Calculated properties

[DFT (PBEsol)] AuAg5 (space group P-62m), Pd-for-Ag substitution (next to 9 Ag and 3 Au), 1 in 30 (remark: doubtful): substitution energy = -0.26 eV
[DFT (PBEsol)] Sn2Si5C(010) (space group Cm), 3.9 Å film: surface energy = 0.90 J/m²
[HSEsol] Pd2AsTe(11-20) (space group P-6m2), 4.0 Å film (remark: doubtful): work function = 4.84 eV
[PET-OMAD-S (machine-learned potential)] Sc8Bi3SbS4 (space group Fmm2): bulk modulus = 73 GPa
[DFT (PBEsol)] Sc2GaAlN4 (space group P2/m): calculated widest gap near the Fermi level = 1.046 eV, calculated gap between filled and empty levels = 1.046 eV
[hybrid DFT (HSE06)] V4Al5 (space group I4/mmm) (remark: doubtful: it includes the strain energy of another functional's geometry): formation energy = -0.23 eV per atom
[r2SCAN+SOC] Ta (space group Im-3m), (001) surface, 4.9 Å film: surface energy = 2.70 J/m²; vs experiment: Ta (bcc, Im-3m): mean surface energy = 2.9 J/m² (best value, extrapolated to 0 K)
[DFT (PBEsol)] Pb3Sn2SeTe4(100) (space group Imm2), 8.9 Å film: ionization energy = 4.41 eV
[DFT (PBEsol)] 1T-PdSe2: density of states within about 0.4 eV of the Fermi level = 0.397 states/eV per atom
[DFT (PBEsol)] chalcopyrite AgInS2, Re-for-In substitution, 1 in 8: lattice constant a = 5.752 Å, lattice constant c = 11.35 Å, mean distance from the doped site to its 4 nearest neighbours = 2.246 Å, change in volume per atom = -1.594 %
[MACE-MPA-0 (machine-learned potential)] MgNiSi(010) (space group Pnma), 7.9 Å film: surface energy = 1.28 J/m²
[hybrid DFT (HSE06)] K2GeCl6 (space group I4/m): calculated gap between filled and empty levels = 3.394 eV
[hybrid DFT (HSE06)] ScPdCuSn (space group F-43m): calculated band gap = 0.00 eV
[DFT (PBEsol)] MnP-type FeAs (space group Pnma), (001) surface, 5.9 Å film (remark: not the ground state): mean distance to the nearest neighbour = 2.332 Å, distance between the film's outermost nuclei = 5.332 Å, shortest distance between two atoms = 2.288 Å
[DFT (PBEsol)] La2Sc3 (space group R-3m), (11-20) surface, 3.4 Å film: work function = 2.82 eV
[PBEsol+DMFT] La2Pd4Sb3As (space group P-4m2): largest lasting moment of a d shell in the paramagnet = 0.020 μB, largest instantaneous moment of a d shell = 0.740 μB